the reaction CH3CH2OH* → CH3CHOH* + H* on Ru(0001) precovered with 2.9 PF3 per nm², 1.02 nm² cell by harmonic transition-state theory on optB88-vdW//rev-vdW-DF2 (remark: the same calculation in rev-vdW-DF2 missed its lab check on clean surfaces' barriers; any barrier to entering the layer is left out) => log10(reaction probability per collision from the gas) at 300 °C, site blocking by the layer ignored -0.9
*CH$_{3}$CH$_{2}$OH → *CH$_{3}$CH$_{2}$O + *H on CH$_{2}$CHCHCH$_{2}$*-precovered Mo(110), 1.8 CH$_{2}$CHCHCH$_{2}$* nm⁻², supercell area of 1.12 nm² by harmonic transition-state theory on RPBE//rev-vdW-DF2 (remark: the layer has a lower arrangement that the search missed; any barrier to entering the layer is left out) => log10(reaction probability per collision from the gas) at 300 °C, site blocking by the layer ignored -6.0
reaction Ir(MeCp)(chd)* → Ir(cyclo[C(CH2)CHCHCHCH])(chd)* + H* on Ir(211) precovered with 5.5 H per nm², 1.82 nm² cell, chd: 1,3-cyclohexadiene by harmonic transition-state theory on r2SCAN+rVV10//rev-vdW-DF2 (remark: the same calculation in rev-vdW-DF2 missed its lab check on clean surfaces' barriers; may be too fast, as any rise to the separated fragments isn't counted) => log10(reaction probability per collision from the gas) at 300 °C, site blocking by the layer ignored 0.0
reaction Co(tmeda)Cl2* → Co(tmeda)Cl* + Cl* on Si-terminated CoSi2(111) precovered with 8.1 Cl per nm², 1.49 nm² cell, tmeda: tetramethylethylenediamine by harmonic transition-state theory on RPBE//rev-vdW-DF2 (remark: the barrier may be far too high, as the path may not begin at the reactant's lowest pose; the surface itself rearranges; only an estimate, as no saddle converged; may be too fast, as any rise to the separated fragments isn't counted) => log10(reaction probability per collision from the gas) at 300 °C, site blocking by the layer ignored -26.7
the reaction O2* → 2 O* on Rh(111) precovered with 1.3 hfac per nm², 1.57 nm² cell, hfac: hexafluoroacetylacetonate by harmonic transition-state theory on rev-vdW-DF2 (remark: this method missed its lab check on clean surfaces' barriers; any barrier to entering the layer is left out) => log10(reaction probability per collision from the gas) at 300 °C, site blocking by the layer ignored 0.0
reaction Ru(C6H6)(chd)* → Ru(chd)* + C6H6* on Al-terminated RuAl(100) precovered with 16.1 H per nm², 1.61 nm² cell, chd: 1,3-cyclohexadiene by harmonic transition-state theory on optB88-vdW//rev-vdW-DF2 (remark: the same calculation in rev-vdW-DF2 missed its lab check on clean surfaces' barriers; any barrier to entering the layer is left out; DFT didn't follow the whole path; may be too fast, as any rise to the separated fragments isn't counted) => log10(reaction probability per collision from the gas) at 300 °C, site blocking by the layer ignored -0.9